Computed values

## cubic FeNiSn [F-43m]
PET-OMat-S (machine-learned potential) results
G_VRH: 32.08 GPa
Young's modulus (Voigt–Reuss–Hill average): 87.76 GPa
second-order elastic constant C11: 154.6 GPa
second-order elastic constant C12: 88.72 GPa
second-order elastic constant C44: 31.52 GPa
Poisson's ratio from the Hill-averaged bulk and shear moduli: 0.368

## monoclinic CsHAs2MoO9 [P21/c]
r2SCAN results
G_VRH: 10.79 GPa
Young's modulus (Voigt–Reuss–Hill average): 27.49 GPa
Poisson's ratio from the Hill-averaged bulk and shear moduli: 0.273
isotropic aggregate VP: 3.033 km/s
polycrystalline shear wave velocity: 1.694 km/s
Debye temperature ΘD from the average sound velocity: 220.5 K